Simulation summary

potassium scandium oxide KScO₂ (space group R3̄m, no. 166), K self-interstitial
functional: r2SCAN with HSE06 band edges
remark: further charges may be stable
unpaired electrons (charge +1): 0.00
unpaired electrons (charge 0): 1

α-quartz SiO₂ (space group P3₂21, no. 154), complex formed by Al substituting for Si and F at an interstitial site
functional: HSE06
remark: Al_Si–F_i can rearrange into a lower defect
transition level above valence band (-1/-2): 3.54 eV
transition level below conduction band (-1/-2): 4.24 eV

Sr₂Pt₄Ga₃Al intermetallic (space group P4̄m2, no. 115), (001) slab, outermost layer half a plane of Sr, subsurface Pt
functional: r2SCAN
work function: 2.23 eV

C14 HfAl2 (space group P63/mmc), (10-10) surface, ending in Hf2Al over 2 Al
functional: r2SCAN
tensile surface stress averaged over directions: 2.0 N/m

Eu₂TeI₂ (space group R3̄m, no. 166)
functional: r2SCAN+rVV10
calculated layer band gap: 0.38 eV
calculated layer least direct gap within one spin: 0.48 eV
calculated layer band gap with spin-orbit coupling: 0.22 eV

CsNaTe (space group P4/nmm), self-trapped hole
functional: r2SCAN+rVV10
trapping energy: 0.08 eV
level above valence band: 0.43 eV
distortion energy: 0.35 eV

calcium cobalt silicide CaCoSi (space group P4/nmm, no. 129)
functional: r2SCAN+rVV10
layer strain when freed: -0.9 %
layer spacing in the crystal: 7.55 Å
shortest contact between layers: 3.89 Å

Ba₂P₂Se₆ (space group P2₁/c, no. 14), Br substituting for Se, crystallographic site 4e, x/a = 0.33, y/b = 0.52, z/c = 0.26
functional: r2SCAN+rVV10 with HSE06 band edges
unpaired electrons (charge +1): 0.00
unpaired electrons (charge 0): 1
unpaired electrons (charge -1): 0.00

Sr₆YSc(BO₃)₆ (space group R3̄, no. 148), (101̄1) slab, outermost layer half a plane of ScO₂, subsurface O, from the bulk band edges
functional: HSE06
ionization energy: 7.74 eV

BiMg₂O₂(PO₄) (space group Cmcm, no. 63), neutral vacant P site, P-rich
functional: r2SCAN
unrelaxed formation energy: 17.52 eV
change of net moment: 1 μB

Mg2TaN3 (space group C2/m), C on N's site, site 4i at 0.23 0 0.74, in the growth that favours it most
functional: r2SCAN with HSE06 band edges
remark: further charges may be stable
formation energy with Fermi level at valence band top (charge 0): 2.39 eV
formation energy with Fermi level at valence band top (charge -1): 2.61 eV

CoIn3 (space group P42/mnm), (111) surface, ending in 2 In over Co
functional: r2SCAN
work function: 4.26 eV